DFT results

crystal & symmetry & case & method & remark & result & measured \\
\hline
SrNiF$_4$ & - & slab model of the (010) surface, approximately 7 Å thick, indexed in the ordered unit cell, with Cl on the outermost F sites & DFT-r2SCAN & - & maximum spin magnetic moment on a single atom 1.721 μB & - \\
PbSn$_4$Se$_5$(100) surface & C2/m & 12.2 Å thick layer & LAK & doubtful: it includes the strain energy of another functional's geometry & surface energy σ 0.0 J m⁻² & - \\
Ta$_2$WMo$_2$ & Fmm2 & neutral Ta on the W site, 35-atom supercell, elemental reference states & DFT-HSE06 & doubtful: it includes the strain energy of another functional's geometry & defect formation energy -0.2 eV & - \\
ZrPd2Si2 & Cmc21 & (010) surface, 16.8 Å film & HSE12s & - & calculated band gap E$_g$ 0.0 eV & - \\
NbRu & P4/mmm & - & rVV10 & - & mean density of states in a window of roughly ±0.4 eV centred on E$_F$ 1.143 states/eV per atom & - \\
LaOAt & - & sheet & HSE12 & - & EA 2.0 eV & - \\
Fe$_2$Ni$_7$ & P$\bar{6}$2m & neutral Fe-site vacancy, 27-atom supercell, Ni-rich conditions & DFT-r2SCAN & - & defect formation energy 1.2 eV & - \\
Al$_2$Se$_3$ & P3m1 & neutral Al self-interstitial, calculated in a cell of 45 atoms & r2SCAN+D3(BJ) & - & calculated largest E$_g$ near the Fermi energy 0.952 eV; calculated HOMO-LUMO gap 0.000 eV & undoped Al2Se3 (defect wurtzite, P63mc): band gap 3.1 eV (300 K) \\
CaAg2In & Fm-3m & (110) surface, 4.9 Å film & DFT-PBEsol & - & mean density of states in a window of roughly ±0.2 eV centred on E$_F$ 0.544 states/eV per atom & - \\
Co6Pd3PtNi6 & Fmm2 & - & DFT-PBEsol & - & calculated band gap E$_g$ 0.0 eV & - \\
Hg$_5$Zn$_2$Se$_7$ & P1 & Sb substituting for Se (site 2 of 4), 1 out of 14 & r2SCAN+SOC & - & calculated HOMO-LUMO gap 0.000 eV & - \\
NbIr$_2$Rh & P4/mmm & Mo substituting for Nb, 1 out of 8 & DFT-HSE06 & - & energy of substitution 1.8 eV & - \\
ScGeNbO6 & P42nm & neutral O vacancy (site 3 of 3), 36-atom cell & DFT-r2SCAN & - & average outward relaxation of the first-neighbor shell around the defect -0.135 angstrom; largest atomic shift in the host crystal 0.697 angstrom & - \\
Ag$_7$Cu$_2$ & R$\bar{3}$ & - & DFT (LDA) & doubtful & mean density of states in a window of roughly ±0.4 eV centred on E$_F$ 0.244 states/eV per atom & - \\
BeSeO & P213 & - & AK13 & - & ⟨ε$_∞$⟩ 6.990; direction-averaged n(0) 2.644; extraordinary minus ordinary refractive index 0.000 & - \\
PdNi2Ge4 & R-3m & Cu substituting for Ni, 1 in 8 & DFT-PBEsol & - & mean density of states in a window of roughly ±0.4 eV centred on E$_F$ 0.360 states/eV per atom & - \\
SnGe11 & Pm & P substituting for Ge (site 1 of 11), 1 in 44 & DFT-r2SCAN & - & lattice parameter along the a axis 7.058 angstrom; b lattice parameter 4.071 angstrom; c 9.972 angstrom; average distance from the dopant site to its 4 nearest neighbors 2.454 angstrom; relative change in mean atomic volume 0.221 % & - \\
Sc$_2$HfRu$_3$ & P4/mmm & neutral Sc on the Hf site, 24-atom supercell, elemental reference states & DFT-PBEsol & - & defect formation energy 0.7 eV & - \\
LaYS$_2$(11$\bar{2}$0) surface & R$\bar{3}$m & 3.9 Å thick layer & BLYP & doubtful & mean density of states in a window of roughly ±0.2 eV centred on E$_F$ 0.983 states/eV per atom & - \\
Fe$_2$NiGa & I4/mmm & - & DFT-PBEsol & - & bulk elastic modulus 189 GPa & - \\
Zr$_3$PdNiCuAl$_3$ & P$\bar{6}$ & neutral Al-site vacancy, calculated in a cell of 27 atoms & DFT (LDA) & - & mean density of states in a window of roughly ±0.4 eV centred on E$_F$ 0.731 states/eV per atom & - \\
CsRbBi$_2$S$_4$ & C2 & Ge substituting for Bi (site 2 of 2), x_Ge = 25% & DFT-HSE06 & - & calculated largest E$_g$ near the Fermi energy 2.447 eV; calculated HOMO-LUMO gap 0.000 eV & - \\
Ti$_4$SnC$_2$P & P$\bar{6}$m2 & - & DFT-HSE06 & - & mean density of states in a window of roughly ±0.4 eV centred on E$_F$ 0.271 states/eV per atom & - \\
Ir$_2$As$_2$TeSe & P2$_1$ & - & DFT-r2SCAN & - & E$_{form}$ -0.5 eV atom⁻¹ & - \\